Computed values

(2 1 1)-oriented pyrochlore lutetium pyrogermanate surface (Fd$\bar{3}$m, #227) / r2SCAN / surface energy 1.67 J/m2
Bi3Ru3O11 (Pn-3), (111) surface / r2SCAN / surface energy 1.07 J/m2